Computed values

[PBEsol on r²SCAN+rVV10 geometries] a shorted capacitor of wurtzite Al0.67Sc0.33N (0001) between Pt(111) electrodes, 8 cation planes thick, ordered alloy with zigzag chains of the rarer cation, fcc Pt strained to fit the film, abrupt single-domain model, polarized from bottom to top, with one added N atom in the layer of cation plane 4 from the bottom, one per 55 Å², neutral cell (remark: not checked against measurements): formation energy of the added N, relative to N2 at 0 K, uncorrected = 2.91 eV